Computed values

wurtzite AlN in P63mc, Si on Al's site next to a vacancy of Al, charge -1, spin 1/2, about C1 symmetry, nucleus: Al with 4 N at 1.89 to 1.90 Å, 4.62 Å from the atom with the most spin / r2SCAN on HSE06 geometries (remark: the isotropic part lacks core polarization) / ²⁷Al Fermi contact coupling A_iso: 6.12 MHz / b(²⁷Al) = (A∥ − A_iso)/2: 1.14 MHz
corundum (Al2O3), Ga-Hf pair (Ga_Al–Hf_Al), charge 0, spin 1/2, about C3 symmetry, nucleus: Al with 6 O at 1.84 to 1.99 Å, 3.37 Å from the atom with the most spin, mean of 3 alike / r2SCAN on HSE06 geometries (remark: this charge is never the stable one; the isotropic part lacks core polarization) / ²⁷Al Fermi contact coupling A_iso: 4.24 MHz / b(²⁷Al) = (A∥ − A_iso)/2: 0.45 MHz